{"compound": "ordered Cd₀.₇₅Zn₀.₂₅Se", "space_group": "P-43m", "system": "fixed Cd₃ZnS₄ cell", "method": "PBE", "mean distance to the nearest neighbour [Å]": 2.452, "mean distance from the Se site to its 4 nearest neighbours [Å]": 2.517}
{"compound": "GaAl2", "space_group": "P-3m1", "system": "+3% shear strain between [1-100] and [0001]", "method": "PBEsol", "mean distance to the nearest neighbour [Å]": 2.844, "shortest distance from Ga to its first shell of neighbours [Å]": 2.855, "longest distance from Ga to its first shell of neighbours [Å]": 3.213}
{"compound": "In5AlN4P2", "space_group": "Cm", "system": "+3.6% uniaxial strain along [100], other dimensions held", "method": "PBE", "mean distance to the nearest neighbour [Å]": 2.193, "shortest distance from Al to its first shell of neighbours [Å]": 1.902, "longest distance from Al to its first shell of neighbours [Å]": 2.058}
{"compound": "La₈Te", "space_group": "P-62m", "system": "shear strain of +3% between the [11-20] and [1-100] directions", "method": "PBEsol", "mean distance to the nearest neighbour [Å]": 3.366, "shortest distance from Te to its first shell of neighbours [Å]": 3.218, "longest distance from Te to its first shell of neighbours [Å]": 3.828}